Compound & Space group & Case & Functional & Remark & Result \\
\hline
trigonal Hf$_2$TiNb$_3$N$_6$ & P3m1 & - & PBE & - & mean density of states in a window of roughly ±0.4 eV centred on E$_F$ 0.325 states/eV per atom; Hill shear modulus 158.5 GPa; Hill Young's modulus E$_H$ 401.0 GPa; single-crystal elastic constant C11 537.8 GPa; single-crystal elastic constant C12 167.3 GPa; single-crystal elastic constant C13 142.3 GPa \\
AuCuSn2 & P-6m2 & neutral Cu-on-Au antisite, 32-atom cell & PBEsol & doubtful & mean density of states in a window of roughly ±0.4 eV centred on E$_F$ 0.314 states/eV per atom \\
LiAgTa2Te6 & C2/m & - & PBEsol & - & mean density of states in a window of roughly ±0.4 eV centred on E$_F$ 0.238 states/eV per atom \\
hafnium(IV) selenide & - & substitutional P on the Se site in a sheet, 12.5% P-doped & MS2 & - & mean density of states in a window of roughly ±0.4 eV centred on E$_F$ 0.254 states/eV per atom \\
rhombohedral Ti$_3$NbCN$_3$ & R3m & substitutional O on the N site (site 2 of 3), 8.33% O-doped & PBE & - & mean density of states in a window of roughly ±0.4 eV centred on E$_F$ 0.406 states/eV per atom \\
Pt & Fm-3m & - & PBEsol & doubtful & mean density of states in a window of roughly ±0.4 eV centred on E$_F$ 1.568 states/eV per atom \\
monoclinic Sn$_2$Si$_3$C$_4$Ge & Cm & neutral interstitial Kr, 30-atom supercell & r2SCAN & - & mean density of states in a window of roughly ±0.4 eV centred on E$_F$ 0.105 states/eV per atom \\
orthorhombic TaWMo$_2$Si$_8$ & Pmmm & neutral antisite Ta on the Si sublattice (next to 4 Mo, 5 Si and 1 Ta), 24-atom supercell & r2SCAN+rVV10 & - & mean density of states in a window of roughly ±0.4 eV centred on E$_F$ 0.213 states/eV per atom \\
tetragonal RuCuAl$_4$ & P4/mmm & neutral vacancy on the Ru sublattice, 24-atom supercell & LDA & - & mean density of states in a window of roughly ±0.4 eV centred on E$_F$ 0.425 states/eV per atom \\
triclinic GeSi$_9$C$_2$ & P1 & - & PBEsol & - & mean density of states in a window of roughly ±0.4 eV centred on E$_F$ 0.137 states/eV per atom \\
trigonal NbWSe$_2$Te$_2$ & P3m1 & substitutional I on the Te site (site 1 of 4), 1/12 substitution & PBE & doubtful: the average over energy may be far from the value at the Fermi level itself, and can even change the other way & mean density of states in a window of roughly ±0.4 eV centred on E$_F$ 0.473 states/eV per atom \\
Cu3Au-type Ag$_3$Au & - & - & PBE & - & mean density of states in a window of roughly ±0.4 eV centred on E$_F$ 0.281 states/eV per atom; Hill shear modulus 28.30 GPa; Hill Young's modulus E$_H$ 77.78 GPa; enthalpy of mixing ΔH$_{mix}$ with respect to pure Fm$\bar{3}$m silver and Fm$\bar{3}$m gold -45.17 meV atom⁻¹; Hill-averaged Poisson ratio 0.374; polycrystalline longitudinal sound velocity 3.402 km s⁻¹ \\
monoclinic WMo$_3$Te$_8$ & Pm & substitutional Sb on the Te site (site 1 of 8), 1/16 substitution & vdW-DF2 & - & mean density of states in a window of roughly ±0.4 eV centred on E$_F$ 0.354 states/eV per atom \\
hexagonal TaWMo$_2$Se$_8$ & P$\bar{6}$m2 & neutral antisite W on the Mo sublattice, 36-atom supercell & PBE+D3(BJ) & - & mean density of states in a window of roughly ±0.4 eV centred on E$_F$ 0.204 states/eV per atom \\
hP12-tungsten diboride & P6$_3$/mmc & neutral vacancy on the W sublattice, 48-atom supercell & LDA & - & mean density of states in a window of roughly ±0.4 eV centred on E$_F$ 0.268 states/eV per atom \\
Ti4NbAl2C3 & R3m & S substituting for C (site 1 of 3), 1 in 12 & PBEsol & - & mean density of states in a window of roughly ±0.4 eV centred on E$_F$ 0.392 states/eV per atom \\
rhombohedral CoNi$_3$Si$_4$ & R3 & substitutional Al on the Si site (next to 1 Co, 6 Ni and 6 Si), 12.5% Al-doped & r2SCAN & doubtful: the average over energy may be far from the value at the Fermi level itself, and can even change the other way & mean density of states in a window of roughly ±0.4 eV centred on E$_F$ 0.284 states/eV per atom \\
B2 NiAl & Pm-3m & Ga substituting for Al, 12.5% Ga & PBEsol & - & mean density of states in a window of roughly ±0.4 eV centred on E$_F$ 0.451 states/eV per atom \\
rhombohedral Au$_3$Ag & R$\bar{3}$m & - & r2SCAN & doubtful & mean density of states in a window of roughly ±0.4 eV centred on E$_F$ 0.333 states/eV per atom \\
NbSiC2 & P3m1 & Zr substituting for Nb (site 3 of 3), 1 in 9 & r2SCAN & - & mean density of states in a window of roughly ±0.4 eV centred on E$_F$ 0.318 states/eV per atom \\
cubic Sc$_4$Ir$_7$Si$_6$ & Im$\bar{3}$m & substitutional Sb on the Si site, 1/12 substitution & PW91 & - & mean density of states in a window of roughly ±0.4 eV centred on E$_F$ 0.377 states/eV per atom \\
trigonal HfZrTiN$_3$ & P3m1 & substitutional S on the N site (next to 3 Hf and 3 Zr), 16.7% S-doped & r2SCAN & - & mean density of states in a window of roughly ±0.4 eV centred on E$_F$ 0.338 states/eV per atom \\
monoclinic Sb$_2$STe$_2$ & C2/m & substitutional Bi on the Te site (2-fold site), 8.33% Bi-doped & r2SCAN+D3(BJ) & - & mean density of states in a window of roughly ±0.4 eV centred on E$_F$ 0.111 states/eV per atom \\
orthorhombic Hf$_2$Ni$_8$AsP$_3$ & Amm2 & - & PBEsol & - & mean density of states in a window of roughly ±0.4 eV centred on E$_F$ 0.672 states/eV per atom; energy relative to the composition-weighted average of HfNi$_4$As$_2$ and HfNi$_4$P$_2$ in their P42/mnm forms 2.501 meV atom⁻¹ \\
orthorhombic NbMo$_3$S$_8$ & Pmm2 & - & PBE & - & mean density of states in a window of roughly ±0.4 eV centred on E$_F$ 0.234 states/eV per atom \\
orthorhombic RhPtO$_4$ & Cmmm & substitutional Bi on the Rh site, 1/4 substitution & LAK & - & mean density of states in a window of roughly ±0.4 eV centred on E$_F$ 0.402 states/eV per atom \\
rock-salt carborundum & Fm$\bar{3}$m & substitutional Al on the Si site, 3.7% Al-doped & PBE & doubtful & mean density of states in a window of roughly ±0.4 eV centred on E$_F$ 0.149 states/eV per atom \\
Pb & Fm-3m & - & PBE & doubtful & mean density of states in a window of roughly ±0.4 eV centred on E$_F$ 0.506 states/eV per atom \\
tetragonal Hf$_2$TiCN$_2$ & I4/mmm & neutral antisite C on the N sublattice, 30-atom supercell & PBE & - & mean density of states in a window of roughly ±0.4 eV centred on E$_F$ 0.263 states/eV per atom \\
B2 LiMg & Pm$\bar{3}$m & - & WC & - & mean density of states in a window of roughly ±0.4 eV centred on E$_F$ 0.419 states/eV per atom \\
hexagonal Hf$_5$Ga$_3$ & P6$_3$/mcm & - & rev-vdW-DF2 & doubtful: the average over energy may be far from the value at the Fermi level itself, and can even change the other way & mean density of states in a window of roughly ±0.4 eV centred on E$_F$ 0.715 states/eV per atom \\
rhombohedral Cd$_2$SSe & R$\bar{3}$m & substitutional Cl on the S site, 14.3% Cl-doped & LDA (VWN) & - & mean density of states in a window of roughly ±0.4 eV centred on E$_F$ 0.084 states/eV per atom \\